When the cerium platinum oxide CePt$_2$O$_6$ (space group P$\bar{3}$1m, No. 162) is calculated with r2SCAN, the ρ$_{calc}$ is 9.08 g cm⁻³, the decomposition energy ΔE$_d$ (compound minus competing phases) is 43 meV atom⁻¹ and the energy of cohesion is 5.21 eV/atom.

When AsTeI (space group C2/m, No. 12) is calculated with r2SCAN+rVV10, the ρ$_{calc}$ is 5.71 g cm⁻³ and the energy of cohesion is 2.46 eV/atom.

We ran r2SCAN+U on the molybdenum oxide MoO$_3$ (space group Cmcm, No. 63) and found that its ρ$_{calc}$ is 4.29 g cm⁻³ and its decomposition energy ΔE$_d$ (compound minus competing phases) is 34 meV atom⁻¹. Experimentally, MoO3 (Pnma) has a density of 4.69 g/cm³ (298 K).

We ran r2SCAN on intermetallic NpPt$_{15}$Al$_4$ (space group P4/m, No. 83) and found that its ρ$_{calc}$ is 17.67 g cm⁻³, its decomposition energy ΔE$_d$ (compound minus competing phases) is 34 meV atom⁻¹, its energy of cohesion is 5.93 eV/atom and its density of states at the Fermi level is 0.60 per eV per atom.

We ran r2SCAN on the cesium rubidium oxide CsRbO (space group R$\bar{3}$m, No. 166) and found that its ρ$_{calc}$ is 4.25 g cm⁻³, its decomposition energy ΔE$_d$ (compound minus competing phases) is 13 meV atom⁻¹ and its energy of cohesion is 2.50 eV/atom.

When the chromium fluoride Cr$_2$F$_5$ (space group C2/m, No. 12) is calculated with r2SCAN+U, the ρ$_{calc}$ is 3.29 g cm⁻³ and the decomposition energy ΔE$_d$ (compound minus competing phases) is 51 meV atom⁻¹.

When Li$_2$Hg$_2$O$_2$BrCl (space group Pmma, No. 51) is calculated with PBE, the ρ$_{calc}$ is 5.95 g cm⁻³ and the energy of cohesion is 2.61 eV/atom.

When the uranium nickel carbide UNiC$_2$ (space group Amm2, No. 38) is calculated with r2SCAN, the ρ$_{calc}$ is 10.73 g cm⁻³, the decomposition energy ΔE$_d$ (compound minus competing phases) is 73 meV atom⁻¹, the energy of cohesion is 6.48 eV/atom and the density of states at the Fermi level is 0.72 per eV per atom.

We ran PBE on the tantalum cobalt boride Ta$_2$CoB$_2$ (space group Immm, No. 71) and found that its ρ$_{calc}$ is 13.26 g cm⁻³, its decomposition energy ΔE$_d$ (compound minus competing phases) is 9 meV atom⁻¹, its energy of cohesion is 7.45 eV/atom and its density of states at the Fermi level is 0.54 per eV per atom.

We ran r2SCAN+U on the thallium strontium manganese oxide TlSr$_2$MnO$_5$ (space group Ima2, No. 46) and found that its ρ$_{calc}$ is 6.83 g cm⁻³ and its decomposition energy ΔE$_d$ (compound minus competing phases) is 31 meV atom⁻¹.

When the sodium cadmium chloride Na$_2$CdCl$_4$ (space group Pbam, No. 55) is calculated with r2SCAN, the ρ$_{calc}$ is 3.02 g cm⁻³, the decomposition energy ΔE$_d$ (compound minus competing phases) is 5 meV atom⁻¹ and the energy of cohesion is 2.99 eV/atom.

When the cesium cobalt oxide CsCoO$_2$ (space group P2$_1$, No. 4) is calculated with r2SCAN+U, the ρ$_{calc}$ is 5.09 g cm⁻³.

When FePS$_3$ (space group C2/m, No. 12) is calculated with r2SCAN+rVV10, the ρ$_{calc}$ is 3.13 g cm⁻³. In experiments on FePS3 (C2/m), the density is 3.1 g/cm³ (X-ray density, X-ray diffraction).

When SrCuO2 (space group P42/mmc) is calculated with r2SCAN+rVV10, the ρ$_{calc}$ is 5.67 g cm⁻³, the decomposition energy ΔE$_d$ (compound minus competing phases) is 26 meV atom⁻¹ and the energy of cohesion is 4.91 eV/atom. As measured, SrCuO2 (Cmcm) has a density of 5.32 g/cm³ (single crystal, X-ray density).

When LiScAs$_2$O$_7$ (space group C2, No. 5) is calculated with r2SCAN, the ρ$_{calc}$ is 3.80 g cm⁻³, the decomposition energy ΔE$_d$ (compound minus competing phases) is 0 meV atom⁻¹ and the energy of cohesion is 4.97 eV/atom.

We ran r2SCAN+rVV10 on LiCaBN$_2$ (space group P4/nmm, No. 129) and found that its ρ$_{calc}$ is 2.30 g cm⁻³, its decomposition energy ΔE$_d$ (compound minus competing phases) is 53 meV atom⁻¹ and its energy of cohesion is 5.16 eV/atom.

When the sodium beryllium phosphide Na$_4$Be$_7$P$_6$ (space group C2, No. 5) is calculated with PBE, the ρ$_{calc}$ is 2.19 g cm⁻³, the decomposition energy ΔE$_d$ (compound minus competing phases) is 60 meV atom⁻¹ and the energy of cohesion is 3.38 eV/atom.

We ran r2SCAN on the zirconium titanium nickel silicide ZrTiNi$_4$Si$_4$ (space group P4/mmm, No. 123) and found that its ρ$_{calc}$ is 6.12 g cm⁻³, its decomposition energy ΔE$_d$ (compound minus competing phases) is 41 meV atom⁻¹, its energy of cohesion is 5.50 eV/atom and its density of states at the Fermi level is 0.61 per eV per atom.

When LiMnP (space group P4/nmm) is calculated with r2SCAN+rVV10, the ρ$_{calc}$ is 3.22 g cm⁻³ and the energy of cohesion is 3.62 eV/atom. In experiments on LiMnP (LiMnP type, P4/nmm), the density is 3.05 g/cm³ (measured density).

We ran r2SCAN on the vanadium tungsten rhenium boride VW$_2$ReB$_4$ (space group Pmm2, No. 25) and found that its ρ$_{calc}$ is 13.59 g cm⁻³ and its density of states at the Fermi level is 0.49 per eV per atom.

When the lithium manganese germanide Li$_2$MnGe (space group F$\bar{4}$3m, No. 216) is calculated with r2SCAN, the ρ$_{calc}$ is 3.97 g cm⁻³ and the energy of cohesion is 2.89 eV/atom.

We ran rev-vdW-DF2 on MgClF (space group P4/nmm, No. 129) and found that its ρ$_{calc}$ is 2.85 g cm⁻³ and its decomposition energy ΔE$_d$ (compound minus competing phases) is 170 meV atom⁻¹.

When α-quartz GeO$_2$ is calculated with r2SCAN+U+rVV10, the ρ$_{calc}$ is 4.39 g cm⁻³. When GeO2 (P3121) is measured, the density is 4.228 g/cm³ (hexagonal, α-quartz type).

We ran r2SCAN+rVV10 on CsBa2BrCl4 (space group I4/mcm) and found that its ρ$_{calc}$ is 3.87 g cm⁻³, its decomposition energy ΔE$_d$ (compound minus competing phases) is 62 meV atom⁻¹ and its energy of cohesion is 4.22 eV/atom.

When the cesium holmium sulfide CsHoS$_2$ (space group P6$_3$/mmc, No. 194) is calculated with r2SCAN+rVV10, the ρ$_{calc}$ is 5.33 g cm⁻³ and the decomposition energy ΔE$_d$ (compound minus competing phases) is -105 meV atom⁻¹.

When TaReB (space group P-62m) is calculated with PBE, the ρ$_{calc}$ is 16.55 g cm⁻³, the decomposition energy ΔE$_d$ (compound minus competing phases) is 29 meV atom⁻¹, the energy of cohesion is 7.96 eV/atom and the density of states at the Fermi level is 0.60 per eV per atom.

We ran PBE on cubic perovskite KVO$_3$ and found that its ρ$_{calc}$ is 4.09 g cm⁻³, its decomposition energy ΔE$_d$ (compound minus competing phases) is 296 meV atom⁻¹ and its energy of cohesion is 5.20 eV/atom. In the lab, KVO3 (orthorhombic, Pbcm) shows a density of 2.9 g/cm³ (directly measured).

When intermetallic LaNi$_3$Ga$_2$ (space group P6/mmm, No. 191) is calculated with r2SCAN, the ρ$_{calc}$ is 8.08 g cm⁻³, the decomposition energy ΔE$_d$ (compound minus competing phases) is 13 meV atom⁻¹, the energy of cohesion is 4.43 eV/atom and the density of states at the Fermi level is 0.54 per eV per atom.

When Ba$_2$VSeS$_4$ (space group P$\bar{1}$, No. 2) is calculated with r2SCAN+rVV10, the ρ$_{calc}$ is 4.08 g cm⁻³, the decomposition energy ΔE$_d$ (compound minus competing phases) is 39 meV atom⁻¹ and the energy of cohesion is 4.71 eV/atom.

When intermetallic Nb$_2$CrAu$_2$ (space group I4/mmm, No. 139) is calculated with r2SCAN, the ρ$_{calc}$ is 12.77 g cm⁻³, the energy of cohesion is 4.67 eV/atom and the density of states at the Fermi level is 0.57 per eV per atom.

When the lanthanum iron oxide LaFeO$_4$ (space group I4$_1$/amd, No. 141) is calculated with r2SCAN, the ρ$_{calc}$ is 4.78 g cm⁻³ and the energy of cohesion is 5.61 eV/atom.

When the niobium copper silicide NbCuSi$_2$ (space group P4/nmm, No. 129) is calculated with r2SCAN, the ρ$_{calc}$ is 6.32 g cm⁻³, the decomposition energy ΔE$_d$ (compound minus competing phases) is -41 meV atom⁻¹, the energy of cohesion is 5.37 eV/atom and the density of states at the Fermi level is 0.15 per eV per atom.